an isolated pair of neutral La and Pt atoms, lowest electronic state found, relative to the separate atoms by scalar-relativistic ωB97M-V (remark: not checked against measurements; lacks spin-orbit coupling, which matters here) => energy relative to the separated atoms at R = 1.2 Å 124.6 eV, energy relative to the separated atoms at R = 1.3 Å 76.16 eV, energy relative to the separated atoms at R = 1.4 Å 45.80 eV, energy relative to the separated atoms at R = 1.5 Å 26.56 eV, energy relative to the separated atoms at R = 1.6 Å 14.20 eV, energy relative to the separated atoms at R = 1.8 Å 1.362 eV
Ru(10-10) with a single Ru adatom by transition-state theory on PBEsol (remark: the same calculation in r2SCAN+rVV10 missed its lab check on barriers; functionals disagree on its spin) => single-path hopping rate in the most favorable direction at 25 °C 6100 s⁻¹, single-path hopping rate in the most favorable direction at 100 °C 410000 s⁻¹, single-path hopping rate in the most favorable direction at 250 °C 5.1e+07 s⁻¹, single-path hopping rate in the most favorable direction at 400 °C 7.3e+08 s⁻¹
homogeneous gas-phase protolytic reaction between Ti(CH<sub>3</sub>)Cl<sub>3</sub> and HCl producing TiCl<sub>4</sub> and CH<sub>4</sub> by PBE0-D3(BJ)//ωB97X-D3(BJ) (remark: the same calculation in ωB97M-V missed its lab check on activation energies) => activation enthalpy at 298 K relative to the separated reactants on the singlet surface 40.2 kJ/mol
wurtzite AlN (P63mc), Sn on Al's site, charge +1 by DFT-r2SCAN (remark: such values missed their lab check, which had only other elements) => initial-state Al 2p core-level binding-energy shift relative to the perfect crystal, averaged over 3 atoms 3.1 Å from the defect center 0.52 eV, initial-state Al 2p core-level binding-energy shift relative to the perfect crystal, averaged over 7 atoms 3.2 Å from the defect center 0.51 eV
gaseous CH3CO⁻, singlet, anion of: acetyl radical by ωB97X-D3(BJ) => Hirshfeld charge summed over the atoms of the CH<sub>3</sub> moiety -0.27 e, Hirshfeld net atomic charge of the C with no bonded H neighbors -0.33 e, stockholder (Hirshfeld) charge on O -0.40 e
reaction MoOCl4(g) + 3 CH3OH(g) → Mo(s) + 3 HCHO(g) + 4 HCl(g) + H2O(g) by CCSD(T) with measured sublimation enthalpies => reaction enthalpy at 298 K 1.99 eV
BaCu intermetallic (P6<sub>3</sub>/mmc), r2SCAN structure by r2SCAN+SOC + Boltzmann transport with a constant relaxation time (remark: the same calculation in r2SCAN missed its lab check on Hall coefficients for a constant mean free path; without dispersion, so weakly bound layers or chains may lie too far apart; a component's sign depends on the scattering that is assumed) => ordinary R<sub>H</sub> at 295 K (H ∥ a, low-field limit, negative if electron-like) -1.61 ×10⁻¹⁰ m³/C, ordinary Hall resistivity per unit field ρ<sub>H</sub>/B at 295 K for weak B along c (negative for electron-like conduction) -2.17 ×10⁻¹⁰ m³/C, direction-averaged ordinary low-field Hall coefficient R<sub>H</sub> at 295 K (negative for electrons) -1.79 ×10⁻¹⁰ m³/C
AlSb (aluminum antimonide) (F-43m), intrinsic-type stacking fault on the (111) plane, under 3% compressive strain along the plane's normal, counting the work against that constant stress, repeated every 48 Å by DFT-r2SCAN (remark: not checked against measurements) => calculated E<sub>g</sub> without the fault 1.233 eV
otherwise H-passivated Si(110) surface, reaction SnCl2(g) → SnCl2* (addition to dangling bonds; the Sn atom bridges the two sites) at two bonded surface atoms (bare Si and bare Si), 1.25 nm² cell by HSE06-D3(BJ)//r2SCAN+rVV10 (remark: not checked against measurements) => E(product) − E(separated reactants) -1.34 eV
hydroxylated α-Al<sub>2</sub>O<sub>3</sub>(0001) surface with 15.3 bridging OH groups per nm², C atom (in a molecule with no bond to the surface; bonded to O and 2 C; one of 2 alike) of intact adsorbed acetylacetone (enol), coverage 0.73 per nm² by r2SCAN ΔSCF on r2SCAN+rVV10 geometries (remark: not checked against measurements; less sure, as electrons probably drifted into a level that the hole pulls down) => C 1s binding energy shift vs. gas-phase acetylacetone (reference C bonded to O and 2 C, bond lengths to non-H atoms 1.25, 1.43 and 1.50 Å) -0.91 eV, final-state (screening) part of the C 1s shift (relative to C bonded to O and 2 C in gaseous Hacac, 1.25, 1.43 and 1.50 Å from its heavy neighbours) -1.02 eV
CH<sub>2</sub>OH(ads) on Mo<sub>3</sub>Si(110) with Si termination by rev-vdW-DF2 => net Bader charge of the adsorbate -0.63 e, work function change upon adsorption at one adsorbate per 1.35 nm² -0.24 eV, highest harmonic wavenumber of the adsorbate 3520 1/cm
the transition state of the gas-phase oxidative addition MoCp2 + SiH2Cl2 → Mo(SiH2Cl)Cp2Cl, triplet path by ωB97X-D3(BJ) => distance between the Si and Cl atoms of the bond being broken 2.65 Å, Mayer bond order of the breaking Si–Cl bond 0.28, incipient Mo–Si bond distance 2.49 Å, Mayer bond order of the incipient Mo···Si bond 0.78, incipient Mo–Cl bond distance 2.61 Å, Mayer bond order of the incipient Mo···Cl bond 0.68